Computed values

| crystal | symmetry | system | theory | remark | result |
|---|---|---|---|---|---|
| 2H-aluminum nitride | - | point defect C_Al, +2 charge state, S = 1/2, symmetry close to Cs | HSE06 | - | sum of Al atomic spin populations 0.01 electrons; sum of C atomic spin populations 0.00 electrons; sum of N atomic spin populations 0.99 electrons |
| alpha-alumina | R3̄c | Hᵢ-Hᵢ associate, +1 charge state, S = 1/2, symmetry close to C1 | DD-PBE0 on HSE06 geometries | this charge is never the stable one | sum of Al atomic spin populations 0.01 electrons; sum of H atomic spin populations 0.57 electrons; sum of O atomic spin populations 0.42 electrons |
| c-silicon | - | point defect Alᵢ, spin-1/2 center with charge +2 and near-Td symmetry | r2SCAN on HSE06 geometries | - | sum of Al atomic spin populations 0.23 electrons; sum of Si atomic spin populations 0.77 electrons |